formula; symmetry; system; functional; isotropic ¹¹B hyperfine coupling constant [MHz]; A_dip(¹¹B) (A∥ = A_iso + 2A_dip) [MHz]; e²qQ/h for ¹¹B [MHz]; Voronoi spin population of the atom [electrons]
BN; F-43m; vacancy of N next to interstitial H, charge +1, spin 1/2, about C3v symmetry, nucleus: B with 4 N at 1.56 Å, 3.12 Å from the atom with the most spin, mean of 3 alike; DD-PBE0 on HSE06 geometries; 5.65; 0.69; 0.20; 0.005
wurtzite AlN; -; B_Al–Zr_Al pair, charge 0, spin 1/2, about C1 symmetry, nucleus: B with 4 N at 1.59 to 1.72 Å, part of the defect, 3.15 Å from the atom with the most spin; PBEsol on HSE06 geometries; 36.7; 1.82; 0.51; 0.020